DFT results

Calculations on Ni<sub>3</sub>InSn<sub>2</sub> [P6/mmm] with r²SCAN yield a volume of 17.0 Å³ per atom.

With r2SCAN+rVV10, we obtain for Si2Se [Cmcm] a volume of 22.8 Å³ per atom.